La5Te4S (I4/mmm, No. 139) was studied in r2SCAN+rVV10, where its volume-specific absorption cross-section σ_abs/V of a small sphere in H₂O (400–700 nm) equals 20 μm²/μm³ and its volume-specific absorption cross-section σ_abs/V of a small sphere in H₂O (700–1350 nm) equals 22 μm²/μm³.
Within DFT (r2SCAN), Al4Au3La2Sb (P-4m2, No. 115) is found to have a volume-specific absorption cross-section σ_abs/V of a small sphere in H₂O (400–700 nm) of 15 μm²/μm³ and a volume-specific absorption cross-section σ_abs/V of a small sphere in H₂O (700–1350 nm) of 6.2 μm²/μm³.